DFT results

Bi3 In1 S1 Se1 Te4 (Cm)
functional: r2SCAN+D3(BJ)
mass density: 7.174 g/cm³
mean NN distance: 2.903 angstrom
length of lattice vector a: 20.21 angstrom
b-axis length: 4.260 angstrom
length of lattice vector c: 7.392 angstrom
conventional-cell β: 97.40 deg

Co1 Ni3 Si4 Ti4 (Pm)
functional: r²SCAN
mass density: 5.768 g/cm³
mean NN distance: 2.379 angstrom
length of lattice vector a: 6.128 angstrom
b-axis length: 3.642 angstrom
length of lattice vector c: 6.951 angstrom
conventional-cell β: 90.29 deg

Cd2 K2 Rb1 S8 Si2 Tl1 (P222)
functional: HSE06
mass density: 3.709 g/cm³
mean NN distance: 2.480 angstrom
length of lattice vector a: 6.562 angstrom
b-axis length: 7.811 angstrom
length of lattice vector c: 7.908 angstrom
Tl–neighbour distance averaged over the 14 closest atoms: 3.538 angstrom

Be2Zn2Te3S (Cm)
functional: PBEsol
mass density: 5.122 g/cm³
mean NN distance: 2.360 angstrom
length of lattice vector a: 13.36 angstrom
b-axis length: 4.010 angstrom
length of lattice vector c: 6.928 angstrom
conventional-cell β: 100.1 deg

MgBe5NiO8 (Immm)
functional: HSE06
mass density: 4.010 g/cm³
mean NN distance: 1.832 angstrom
length of lattice vector a: 5.251 angstrom
b-axis length: 5.362 angstrom
length of lattice vector c: 7.532 angstrom
Mg–neighbour distance averaged over the 6 closest atoms: 1.958 angstrom

Ba2 Ca1 Zn11 (Immm)
functional: PBEsol
mass density: 5.845 g/cm³
mean NN distance: 2.703 angstrom
length of lattice vector a: 4.336 angstrom
b-axis length: 9.164 angstrom
length of lattice vector c: 14.78 angstrom
Ca–neighbour distance averaged over the 17 closest atoms: 3.317 angstrom

Cs1 In3 K1 (I4/mmm)
functional: PBEsol
mass density: 4.591 g/cm³
mean NN distance: 3.213 angstrom
length of lattice vector a: 6.800 angstrom
length of lattice vector c: 16.16 angstrom
Cs–neighbour distance averaged over the 12 closest atoms: 4.030 angstrom
K–neighbour distance averaged over the 12 closest atoms: 4.043 angstrom

O8 Ti3 V1 (Immm)
functional: r²SCAN
mass density: 4.336 g/cm³
mean NN distance: 1.936 angstrom
length of lattice vector a: 5.922 angstrom
b-axis length: 6.443 angstrom
length of lattice vector c: 6.475 angstrom
V–neighbour distance averaged over the 6 closest atoms: 1.940 angstrom

Bi4 O10 Si1 Sn1 (Cm)
functional: HSE06
mass density: 7.729 g/cm³
mean NN distance: 1.934 angstrom
length of lattice vector a: 5.566 angstrom
b-axis length: 16.02 angstrom
length of lattice vector c: 5.509 angstrom
conventional-cell β: 91.62 deg

Ag10 Al1 Cd1 (C2/m)
functional: r²SCAN
mass density: 9.727 g/cm³
mean NN distance: 2.859 angstrom
length of lattice vector a: 9.662 angstrom
b-axis length: 8.764 angstrom
length of lattice vector c: 4.997 angstrom
conventional-cell β: 100.6 deg

Ag1 Bi2 Sb1 Te4 (I4/mmm)
functional: r²SCAN
mass density: 7.673 g/cm³
mean NN distance: 3.106 angstrom
length of lattice vector a: 6.348 angstrom
length of lattice vector c: 12.44 angstrom
Sb–neighbour distance averaged over the 6 closest atoms: 3.157 angstrom
Bi–neighbour distance averaged over the 6 closest atoms: 3.153 angstrom

YTiCu5Pd (Pmm2)
functional: r²SCAN
mass density: 7.880 g/cm³
mean NN distance: 2.546 angstrom
length of lattice vector a: 4.340 angstrom
b-axis length: 5.683 angstrom
length of lattice vector c: 4.793 angstrom
Pd–neighbour distance averaged over the 12 closest atoms: 2.704 angstrom

Ag2 As3 Au2 O8 P1 (Pm)
functional: r2SCAN+D3(BJ)
mass density: 6.893 g/cm³
mean NN distance: 1.802 angstrom
length of lattice vector a: 5.423 angstrom
b-axis length: 2.867 angstrom
length of lattice vector c: 15.44 angstrom
conventional-cell β: 94.61 deg

Ag2 Hf1 V2 (Cmcm)
functional: r²SCAN
mass density: 9.852 g/cm³
mean NN distance: 2.716 angstrom
length of lattice vector a: 4.309 angstrom
b-axis length: 17.93 angstrom
length of lattice vector c: 4.330 angstrom
V–neighbour distance averaged over the 8 closest atoms: 2.725 angstrom

C2 Ge1 Si1 Sn4 (Pm)
functional: r²SCAN
mass density: 5.534 g/cm³
mean NN distance: 2.138 angstrom
length of lattice vector a: 6.448 angstrom
b-axis length: 3.933 angstrom
length of lattice vector c: 7.095 angstrom
conventional-cell β: 90.82 deg

Co1 Fe1 Mn2 Ni1 Pd1 (I4mm)
functional: r²SCAN
mass density: 8.378 g/cm³
mean NN distance: 2.508 angstrom
length of lattice vector a: 4.103 angstrom
length of lattice vector c: 18.36 angstrom
Ni–neighbour distance averaged over the 12 closest atoms: 2.640 angstrom
Co–neighbour distance averaged over the 12 closest atoms: 2.640 angstrom

Ga3 In1 Pd8 Sc2 Zn2 (Immm)
functional: r²SCAN
mass density: 9.332 g/cm³
mean NN distance: 2.668 angstrom
length of lattice vector a: 6.221 angstrom
b-axis length: 6.404 angstrom
length of lattice vector c: 12.47 angstrom
Ga–neighbour distance averaged over the 8 closest atoms: 2.692 angstrom

As4 Hf4 Ir1 Rh3 (P-43m)
functional: r²SCAN
mass density: 11.36 g/cm³
mean NN distance: 2.617 angstrom
length of lattice vector a: 6.050 angstrom
Rh–neighbour distance averaged over the 8 closest atoms: 2.617 angstrom
Ir–neighbour distance averaged over the 8 closest atoms: 2.629 angstrom

Al2 B6 Fe6 Ga1 (C2/m)
functional: r²SCAN
mass density: 6.380 g/cm³
mean NN distance: 1.999 angstrom
length of lattice vector a: 6.430 angstrom
b-axis length: 10.92 angstrom
length of lattice vector c: 4.078 angstrom
conventional-cell β: 107.9 deg

Bi1 Ga1 Sb1 Ti3 Zr3 (P-6)
functional: r²SCAN
mass density: 7.418 g/cm³
mean NN distance: 2.755 angstrom
length of lattice vector a: 7.300 angstrom
length of lattice vector c: 3.967 angstrom
Sb–neighbour distance averaged over the 9 closest atoms: 2.940 angstrom
Bi–neighbour distance averaged over the 9 closest atoms: 2.980 angstrom

Fe1 Ir1 Ta5 V1 (Pmm2)
functional: r²SCAN
mass density: 15.61 g/cm³
mean NN distance: 2.573 angstrom
length of lattice vector a: 5.058 angstrom
b-axis length: 5.076 angstrom
length of lattice vector c: 4.986 angstrom
V–neighbour distance averaged over the 14 closest atoms: 2.928 angstrom

Cr3 Nb4 (P6/mmm)
functional: r²SCAN
mass density: 8.119 g/cm³
mean NN distance: 2.589 angstrom
length of lattice vector a: 4.890 angstrom
length of lattice vector c: 5.211 angstrom
Nb–neighbour distance averaged over the 14 closest atoms: 2.938 angstrom

AgAsO2 (C2)
functional: r²SCAN
mass density: 5.359 g/cm³
mean NN distance: 1.889 angstrom
length of lattice vector a: 9.360 angstrom
b-axis length: 4.503 angstrom
length of lattice vector c: 6.751 angstrom
conventional-cell β: 110.7 deg

Al8 Nb1 Ni1 Ta2 (Fmmm)
functional: r²SCAN
mass density: 6.551 g/cm³
mean NN distance: 2.696 angstrom
length of lattice vector a: 7.881 angstrom
b-axis length: 7.890 angstrom
length of lattice vector c: 23.78 angstrom
Nb–neighbour distance averaged over the 12 closest atoms: 2.798 angstrom